formula & case & method & remark & ruthenium 3d5/2 core-electron binding energy shift (ΔCEBE) from the same level in the substrate [eV] \\
\hline
bare RuAl(110) & surface Ru atom (bonded to 6 Al and 4 Ru, and to Cl of the adsorbate; 0.1 Å above the adsorbate-free surface's top heavy atom; one of 2 alike) beside reacted SiCl2 (split into ClSi (on Al and Ru) and Cl (on Al and Ru)), coverage 1.00 per nm² & PBEsol ΔSCF on r2SCAN+rVV10 geometries & its lab check passed, but had no case like this; other products may be lower & -0.01 \\